First-principles data

We ran RPBE at r2SCAN's lattice on a nearest-neighbor Si<sub>Ga</sub>–N<sub>i</sub> pair in GaN (charge +1, Cs symmetry) and found that its d(N–N) at the defect is 1.353 Å and its smallest bond length r(Si–N) at the defect centre is 1.705 Å.